DFT results

## Fe₄CoB₂P in I4/mcm, no. 140
r2SCAN results
bulk modulus: 193 GPa

## Ga₄SnSb₂Te in I4̄2m, no. 121
HSE06 results
theoretical energy gap: 0.77 eV

## CsGaS3 in P21/c
r2SCAN results
bulk modulus: 13 GPa

## (105)-oriented ThCr2Si2-type SrPd₂Sb₂ surface
r2SCAN results
work function Φ: 3.49 eV

## SrRhAl4 in Pmma
r2SCAN results
rms group velocity of electrons at the Fermi energy: 6.48 10⁵ m/s
a-axis plasma frequency: 4.02 eV
unscreened plasma frequency along b: 4.54 eV
ω_p (E ∥ c): 3.24 eV

## (203̄)-oriented ordered Sr₀.₇₅Ca₀.₂₅TiO₃ surface in C2, no. 5
r2SCAN results
ionization potential (IP): 5.72 eV

## ZnGa₂O₄ spinel
Meep, on r2SCAN with the gap of HSE06 results
extinction ratio of the wire grid at 193 nm: 7.2 dB
TM transmittance of the wire-grid polarizer at 193 nm: 64 %

## Ta₄N₅ in I4/m, no. 87
PBEsol results
electrical resistivity due to phonon scattering at 300 K along the least resistive direction: 18.15 μΩ·cm
electrical resistivity anisotropy ratio (max/min): 3.74
electron-phonon resistivity at 77 K in the Ziman approximation: 5.44 μΩ·cm
temperature coefficient of the phonon-limited resistivity at 300 K: 0.390 % per K
τ_Drude(300 K): 4.6 fs
plasma frequency (PBEsol): 5.45 eV